compound; symmetry; system; theory; remark; calculated E_g [eV]
InGaPSb; Pmm2, #25; biaxially strained by +2% in the (001) plane; B3PW91; doubtful: the run may have ended in a false, metastable or unconverged electronic or spin state; 0.3
TaNbO5; Pmc21; -; PBE; -; 1.8
gold chromium oxide (AuCrO2); C2/m, #12; -; AM05+U; -; 1.0
ordered Sn0.5Ge0.5O2; Cmmm, #65; biaxially strained by +1.5% in the (010) plane; GW (G0W0 from PBE); -; 1.5
zinc tin oxide (ZnSnO2); Pmm2, #25; at p = 4 GPa; LDA; -; 1.0
vanadium titanium tantalum carbide (VTiTaC3); I4mm, #107; biaxially strained by -0.8% in the (001) plane; PBE; -; 0.0
PbSrZr2O6; Amm2; -; HSE06@PBE; -; 5.0
magnesium cadmium zinc telluride (MgCd2ZnTe4); Cm, #8; biaxially strained by +2% in the (001) plane; PBE0@PBE; -; 2.2